DFT results

tetragonal VTaO4 (space group P-4m2, #115) was studied in DFT-r2SCAN, where its maximum site-projected spin moment equals 1.563 Bohr magnetons.